Calculated properties

YScN2 [R-3m]; hybrid DFT (HSE06); net magnetization 0.00 Bohr magnetons per atom